Calculated properties

We ran GGA-PBEsol on a neutral F vacancy (next to 1 Ni) in K2NiF4 [Fmmm] (28-atom cell) and found that its net spin moment of the cell is 0.999 μB and its largest spin moment on one atom is 1.575 μB.
When Ge substituting for Sb (site 5 of 5) in BiSb5Te6 [P3m1] (20% Ge) is calculated with DFT-LDA (remark: doubtful), the net spin moment of the cell is 0.000 μB and the largest spin moment on one atom is 0.000 μB.
We ran PW91 on selenium substituting for chlorine (site 2 of 4) in BaMgF$_2$Cl$_2$ [Cm, no. 8] (1 in every 8 substituted) and found that its net spin moment of the cell is 1 μB and its largest spin moment on one atom is 0.677 μB.
We ran GGA-PBE on a neutral Zn-on-Sn antisite in spinel Zn2SnO4 [Fd-3m] (28-atom cell) (remark: doubtful) and found that its net spin moment of the cell is 0.243 μB and its largest spin moment on one atom is 0.025 μB.
When a neutral fluorine interstitial defect in Ge$_3$N$_4$ [I-43d, no. 220] (supercell size: 28 atoms) is calculated with GGA-PBEsol, the net spin moment of the cell is 1 μB and the largest spin moment on one atom is 0.049 μB.
When germanium substituting for aluminum (site 3 of 6) in Mn$_4$Al$_{11}$ [P-1, no. 2] (1 in every 22 substituted) is calculated with GGA-PBEsol, the net spin moment of the cell is 1 μB and the largest spin moment on one atom is 0.865 μB.
When a neutral phosphorus-site vacancy in CuAu-ordered InGaP$_2$ (supercell size: 32 atoms) is calculated with vdW-DF-C09 (remark: doubtful: the moment doesn't fit the electron count, so bands are partly filled on this k-mesh), the net spin moment of the cell is 0.601 μB and the largest spin moment on one atom is 0.122 μB.
When phosphorus substituting for sulfur (site 2 of 2) in SnSSe [P3m1, no. 156] (1 in every 8 substituted) is calculated with PBE+D3(BJ) (remark: doubtful), the net spin moment of the cell is 0.096 μB and the largest spin moment on one atom is 0.020 μB.
When O substituting for Cl in Ba2PCl [R-3m] (14.3% O) is calculated with GGA-PBEsol, the net spin moment of the cell is 1 μB and the largest spin moment on one atom is 0.057 μB.
When tungsten substituting for tantalum in TaRuSb [F-43m, no. 216] (1 in every 8 substituted) is calculated with GGA-PBE (remark: doubtful: the moment doesn't fit the electron count, so bands are partly filled on this k-mesh), the net spin moment of the cell is 0.778 μB and the largest spin moment on one atom is 0.315 μB.
When aluminum substituting for cadmium in CdCr$_2$S$_4$ [I4$_1$/amd, no. 141] (1 in every 4 substituted) is calculated with GGA-PBE (remark: doubtful: the moment doesn't fit the electron count, so bands are partly filled on this k-mesh), the net spin moment of the cell is 24 μB and the largest spin moment on one atom is 2.916 μB.
When aluminum substituting for silicon (site 1 of 3) in Si$_3$GeO$_8$ [P1, no. 1] (1 in every 6 substituted) is calculated with GGA-PBE, the net spin moment of the cell is 1 μB and the largest spin moment on one atom is 0.187 μB.